Calculated properties

[PET-OMat-S (machine-learned potential)] Cu₃Nb₂O₈ (#2), point defect Ce_Nb, 1 in every 4 substituted (remark: not the ground state): substitution energy = -0.76 eV
[PET-OMat-S+D3(BJ) (machine-learned potential)] In3GaSe4 (P3m1), Hg substituting for Ga, 1 in 4: substitution energy = 0.80 eV